Simulation summary

t-Hf0.5Zr0.5O2 (100) slab in vacuum (P42/nmc, 8 cation layers), indexed with a = 3.6 Å, b = 3.6 Å, c = 5.2 Å, Hf and Zr on alternating planes, each surface with 3 × (2 F in place of one O) per 37 Å² by PBEsol on r²SCAN+rVV10 geometries (remark: not checked against measurements) => energy of the crystal that it was cut from relative to the bulk monoclinic (P21/c) phase 106.7 meV per cation
polar o-phase (Pca21) ZrO2 (001) film with 6 layers of metal ions and vacuum on both sides, without surface passivation, polar axis along [001], surfaces designated by the film's polarization as cut by HSE06 on r²SCAN+rVV10 geometries (remark: not checked against measurements) => energy of the crystal that it was cut from relative to the bulk monoclinic (P21/c) phase 62.7 meV per cation
t-HfO2 (110) slab in vacuum (P42/nmc, 12 cation layers), hkl relative to a 3.6 Å × 3.6 Å × 5.2 Å cell, unpassivated by LDA on r²SCAN+rVV10 geometries (remark: not checked against measurements) => energy of the crystal that it was cut from relative to the bulk monoclinic (P21/c) phase 114.6 meV per cation